First-principles data

r2SCAN predicts that Mo on C's site in 4H-SiC [P63mc] (on the 2b site with 4 Si neighbours at a mean 1.88 Å) has a Mo–C nearest-neighbour bond length for charge +3 of 2.17 Å, an off-center distance of the Mo dopant, charge state +3 of 1.62 Å, a Mo–Si nearest-neighbour bond length for charge +2 of 2.20 Å, an off-center distance of the Mo dopant, charge state +2 of 1.55 Å, a Mo–Si nearest-neighbour bond length for charge +1 of 2.20 Å and an off-center distance of the Mo dopant, charge state +1 of 1.22 Å. r2SCAN ΔSCF on HSE06 geometries predicts that an O atom (bonded to 1 Ga at 1.97 Å, 1 Zn at 2.09 Å and 2 In at 2.11 to 2.45 Å; 1.2 Å from the defect's centre; 6.8 Å into the amorphous InGaZnO4 from the interface) at an O vacancy (charge +2; 6.4 Å into the amorphous InGaZnO4 from the interface) in a stack of amorphous Al$_2$O$_3$ on an amorphous InGaZnO$_4$ substrate (remark: atoms' shifts narrowly missed their lab check; one small model of the interface; includes a wider rearrangement of the stack; atoms move off their sites; the defect has rebonded away from its first site) has an O 1s binding energy shift relative to the average inside the defect-free amorphous InGaZnO$_4$ of 0.97 eV. PBE0-D3(BJ)/SMD//B3LYP-D4 predicts that Ge–Si bond cleavage in GeH$_2$(SiH$_3$)-SiH$_3$ (a cluster model of SiGe) by OH⁻ in aqueous solution (3 additional explicit water molecules, 1 M etchant, direct pathway without adduct formation) (remark: this method missed its lab check; the change with temperature is unreliable; ωB97M-V's barriers for Ge and SiGe are far above those from measured etch rates) has a log₁₀(k$_{TST}$/s⁻¹) per bond (80 °C, [etchant] = 1 M) of -7.0. HSE06-D3(BJ)//r2SCAN+rVV10 gives the reaction F* + HfCl4 → Cl* + HfFCl3 on amorphous SiO2 with 4.1 F per nm² (1.45 nm² cell) (remark: not checked against measurements; one patch of a glass that a learned potential made; the slab has a lower form) a ΔE$_r$ for forming the adsorbed products from the non-interacting reactants of -0.18 eV, a reaction energy to the fully separated products, referenced to the separated reactants of 0.31 eV and a desorption energy of the gaseous by-product of 0.49 eV.